First-principles data

formula; space group; case; theory; remark; result
Ca2Au5Ga3; P-4m2; -; r2SCAN; -; "λ at the reflectance dip 610 nm; minimum reflectance of the dip 57 %"
corundum-type indium(III) sulfide; -; -; r2SCAN; -; "average In Bader charge 1.46 e; average S Bader charge -0.97 e"
Ag3SF; P21/c; -; HSE06; -; "computed minimum direct band gap 0.93 eV; computed Eg^SOC 0.93 eV"
Ta3WMn4; Pmmm; -; r2SCAN; -; "PDOS(EF) of tantalum 5d orbitals per eV per atom of Ta 0.19; PDOS(EF) of tungsten 5d orbitals per eV per atom of W 0.42; PDOS(EF) of manganese 3d orbitals per eV per atom of Mn 0.29"
LaIrSi2; R-3m; -; r2SCAN; -; "mean Bader basin volume V_Bader of La 22.0 Å3; mean Bader basin volume V_Bader of Ir 24.8 Å3; mean Bader basin volume V_Bader of Si 15.4 Å3"
C20H18N4NiO6; P-1; -; r²SCAN+rVV10; -; "elastic stiffness C11 28.5 GPa; elastic stiffness C12 20.2 GPa; elastic stiffness C13 16.8 GPa; elastic stiffness C22 109 GPa; elastic stiffness C23 14.2 GPa; elastic stiffness C33 24.7 GPa"
CuScTeO6; P42nm; -; r2SCAN; -; "magnitude of the Sc quadrupole coupling constant 11.4 MHz; highest NQR transition frequency for Sc 2.37 MHz; electric field gradient Vzz at Te -3.45 ×10²¹ V/m²; asymmetry parameter η of the Te EFG tensor 0.50"
Sc4NiGa; P21/m; -; r2SCAN; -; D(EF) 0.77 per eV per atom
Ba2Ag6Ga3; P-62m; -; r2SCAN; -; "abs. cross section per particle volume (small sphere in water, 400–700 nm) 24 μm²/μm³; abs. cross section per particle volume (small sphere in water, 700–1350 nm) 5.6 μm²/μm³"
Na2ScInSi4O12; C2; -; r2SCAN; -; "E_hull 2 meV/atom; cohesive energy per atom 5.96 eV atom⁻¹; mass density 3.67 g/cm³"
Li2CdCl4; Imma; -; r2SCAN; -; r2SCAN band gap without spin-orbit coupling 4.39 eV
ZnCrO4; Cmcm; -; r2SCAN; -; "mh* (∥ a) 1.5 mₑ; c-axis hole effective mass 1.7 mₑ; mh* (∥ b) 1.7 mₑ"
Y6ScIn3; P21/m; -; r2SCAN; -; "nearest-neighbour bond length d(Y–In) 3.16 Å; nearest-neighbour bond length d(Y–Sc) 3.37 Å; nearest-neighbour Y–Y distance 3.40 Å"
TaRh9Sn2; P4/mmm; 119Sn Mössbauer resonance; r2SCAN; -; "isomer shift at Sn nuclei (CaSnO3 or SnO2 standard) 1.43 mm/s; quadrupolar splitting for Sn -0.11 mm/s; electric field gradient Vzz at Sn 1.33 ×10²¹ V/m²; asymmetry parameter η of the Sn EFG tensor 0.00"
MoO3 (molybdenum(VI) oxide); P6/mmm; -; r2SCAN; -; "in-plane (ab) hole effective mass 3.1 mₑ; c-axis hole effective mass 1.2 mₑ"
BiGaSe; P3m1; -; r²SCAN+rVV10; -; "average Bi Bader charge 0.04 e; average Ga Bader charge 0.73 e; average Se Bader charge -0.77 e"
Tl2AgYCl6; P21/c; -; r²SCAN+rVV10; -; volume 27.6 Å³/atom
AcNiSn2; Cmcm; -; r2SCAN; -; "Sn 5s orbital occupancy per atom 1.3; occupied Sn 5s band center relative to the Fermi level -7.67 eV; Sn 5p orbital occupancy per atom 2.8; occupied Sn 5p band center relative to the Fermi level -2.89 eV"
CaGa2S4; Fddd; -; r2SCAN; -; average electron effective mass 0.73 mₑ
Sc12In3Ga; P4/mmm; -; r2SCAN; -; "magnetisation μ0M 0.24 T; electron spin polarisation at εF 71 %"
K3Sr2PaS6; C2/m; -; r²SCAN+rVV10; -; "nearest-neighbour bond length d(Pa–S) 2.67 Å; nearest-neighbour bond length d(Sr–S) 2.98 Å; nearest-neighbour bond length d(K–S) 3.13 Å"
Ru2ZnSi2; P4/mbm; -; r2SCAN; -; "magnitude of the Zn quadrupole coupling constant 33.7 MHz; highest NQR transition frequency for Zn 10.1 MHz; electric field gradient Vzz at Si -3.19 ×10²¹ V/m²; asymmetry parameter η of the Si EFG tensor 0.12"
SrCaAgBi; F-43m; -; r²SCAN+rVV10; -; "computed minimum direct band gap 0.18 eV; computed Eg^SOC 0.05 eV"
Ti4NbFe; C2/m; -; r2SCAN; -; "mean Bader basin volume V_Bader of Ti 12.8 Å3; mean Bader basin volume V_Bader of Nb 22.6 Å3; mean Bader basin volume V_Bader of Fe 21.2 Å3"
ScPt3Zn2; P-3m1; -; r2SCAN; -; "PDOS(EF) of scandium 3d orbitals per eV per atom of Sc 0.47; PDOS(EF) of platinum 5d orbitals per eV per atom of Pt 0.37; PDOS(EF) of zinc 3d orbitals per eV per atom of Zn 0.008"
ZrAt2Cl; Cmcm; -; r²SCAN+rVV10; -; "Zr 4d orbital occupancy per atom 2.7; occupied Zr 4d band center relative to the Fermi level -3.75 eV; At 6p orbital occupancy per atom 5.2; occupied At 6p band center relative to the Fermi level -3.65 eV; Cl 3p orbital occupancy per atom 5.3; occupied Cl 3p band center relative to the Fermi level -5.75 eV"
Li2SmSbS4; P2/m; -; r²SCAN shifted to the HSE06 gap; 4f levels left out; "computed optical absorption onset relative to Eg 0.58 eV; direct absorption onset at α = 10 μm⁻¹ 3.14 eV; direct optical absorption coefficient α at λ = 589 nm 0.00 per μm; ideal solar cell efficiency η (thickness L = 0.5 μm, direct absorption) 9.1 %"
Ag2Zn2TeO6; C2/m; -; r2SCAN; -; K0 77 GPa
Fe3Co2; R-3m; -; r2SCAN; -; "plasma energy ħω_p 6.89 eV; r.m.s. Fermi speed 6.99 ×10⁵ m/s; interconnect figure of merit ρλ 8.84 ×10⁻¹⁶ Ω m²; lowest plasma frequency ωp 6.84 eV; ωp,max 6.99 eV; product of bulk resistivity and mean free path (ρ0λ) along the optimal axis 8.19 ×10⁻¹⁶ Ω m²"
antiperovskite MgCo3C; -; -; r2SCAN; -; "perceptual lightness L* 78; a* 4; CIELAB yellow-blue coordinate b* 0.00; C*ab 4"
V2Ir9Cu; P4/mmm; -; r2SCAN; -; "V 3d orbital occupancy per atom 3.8; occupied V 3d band center relative to the Fermi level -2.60 eV; Ir 5d orbital occupancy per atom 7.9; occupied Ir 5d band center relative to the Fermi level -3.58 eV; Cu 3d orbital occupancy per atom 9.6; occupied Cu 3d band center relative to the Fermi level -2.99 eV"
YZr4Ru5; P4/mmm; -; r2SCAN; -; "nearest-neighbour bond length d(Zr–Ru) 2.75 Å; nearest-neighbour bond length d(Y–Ru) 2.98 Å"